formula  symmetry  method  remark  result
CaLaSi  Pnma  r²SCAN  -  DOS(E<sub>F</sub>) 0.28 per eV per atom
CaNi4Sn2  I4/mcm  r²SCAN  -  ratio of absorption cross-section to particle volume for a small sphere suspended in water at wavelengths of 400 to 700 nm 21 μm²/μm³; ratio of absorption cross-section to particle volume for a small sphere suspended in water at wavelengths of 700 to 1350 nm 7.6 μm²/μm³
Nd<sub>4</sub>GaSbS<sub>9</sub>  Aea2  r²SCAN  -  number of 5d electrons per neodymium atom in filled states 1.8; number of 4s electrons per gallium atom in filled states 1.0; occupied Ga 4s band centre relative to the VBM -7.28 eV; number of 4p electrons per gallium atom in filled states 1.6; number of 5s electrons per antimony atom in filled states 1.8; occupied Sb 5s band centre relative to the VBM -8.02 eV
LiFe<sub>2</sub>Cl<sub>6</sub>  C2  r2SCAN+U+rVV10  -  Curie–Weiss θ -84 K
TiCoPt<sub>2</sub>  P4/mmm  r²SCAN  metallic, and in good metals electrons carry most of the heat  K/G 1.81; longitudinal sound velocity 5.19 km/s; shear sound velocity 2.93 km/s; Debye sound velocity v<sub>D</sub> 3.25 km/s; Debye temperature (Θ<sub>D</sub>) 402 K; κ<sub>L</sub>,min 1.1 W/mK
Ca<sub>2</sub>LaMoO<sub>6</sub>  P-1  r2SCAN+U shifted to the HSE06 gap  -  computed optical absorption onset relative to E<sub>g</sub> 0.10 eV; threshold energy for direct absorption of 10 per micrometer 3.84 eV; α<sub>dir</sub>(589 nm) 1.0 per μm; ideal solar conversion efficiency of a 0.5 micron thick PV cell without phonon-assisted absorption 14.7 %
CdSn<sub>2</sub>S<sub>2</sub>Br<sub>2</sub>  C2/m  r2SCAN+rVV10 shifted to the HSE06 gap  -  refractive index n for 589 nm light polarised at 13° to the c axis 2.59; refractive index n<sub>b</sub> at 589 nm 2.78; n (λ = 589 nm, E at 18° to a) 2.78
Sc<sub>8</sub>CuIn<sub>3</sub>  P6<sub>3</sub>mc  r²SCAN  -  electric field gradient V<sub>zz</sub> at Cu 2.30 ×10²¹ V/m²; η of the EFG at Cu 0.00; absolute value of eQV_zz/h at the copper nucleus 12.3 MHz; Cu NQR frequency ν<sub>NQR</sub> (highest line) 6.13 MHz; electric field gradient V<sub>zz</sub> at In 3.87 ×10²¹ V/m²; η of the EFG at In 0.92
C<sub>20</sub>H<sub>24</sub>N<sub>8</sub>O<sub>6</sub>S<sub>6</sub>  P-1  r2SCAN+rVV10 shifted to the HSE06 gap  -  589 nm refractive index along an indicatrix axis inclined at 18° to b 1.49; n (λ = 589 nm, E at 21° to a) 2.03; refractive index n for 589 nm light polarised at 22° to the c axis 2.37
KFeGe<sub>2</sub>O<sub>6</sub>  C2/c  r2SCAN+U  -  electron DOS mass m<sub>de</sub> 20 m_0; effective DOS N<sub>c</sub> (T = 300 K) 2.2e+21 cm⁻³; energy difference from the first conduction band to the next with the same spin 0.00 eV; hole effective mass 7.4 m_0; effective hole mass for density of states calculations 8.8 m_0; 300 K effective density of valence-band states N<sub>V</sub> 6.5e+20 cm⁻³
CaGe<sub>7</sub>N<sub>10</sub>  Pc  r²SCAN  -  formation energy per atom -0.23 eV atom⁻¹
Ba<sub>6</sub>Sc<sub>2</sub>Ti<sub>4</sub>O<sub>17</sub>  P6<sub>3</sub>/mmc  r²SCAN  -  hole effective mass in the ab plane 1.9 m_0